1. ordered Hf0.25Zr0.75Se3 [Cm]: r2SCAN+D3(BJ) formation energy -1.2 eV/atom
2. Ca5Ga3 [Fmmm], point defect Ba_Ca (4-fold site), 1 in 20: PET-MAD-S 1.6 (machine-learned potential) substitution energy 0.3 eV
3. SrTl2O2 [R-3m]: DFT (LDA) (remark: doubtful: it includes the strain energy of another functional's geometry) formation energy -1.7 eV/atom
4. distrontium stannate [P42/ncm], point defect Re_Sr, 1 in 8: hybrid DFT (HSE06) lattice constant a 5.784 Å, lattice constant c 12.49 Å, change in volume per atom 0.402 %
5. Mo5Sb4 [I4/m], point defect Pb_Sb, 1 in 12: r2SCAN+rVV10+SOC (remark: doubtful: it includes the strain energy of another functional's geometry) substitution energy 0.9 eV
6. Ti2N2O [P1], point defect V_O^× (site 1 of 3), 30-atom cell, from the pure elements: hybrid DFT (HSE06) (remark: doubtful: it includes the strain energy of another functional's geometry) formation energy 4.6 eV
7. Li5CuO4 [P-1], (100) facet, 13.2 Å film: r2SCAN+D3(BJ) surface energy 1.0 J/m2
8. HfZrVSe6 [R3]: r2SCAN+D3(BJ) volume 24 Å³/atom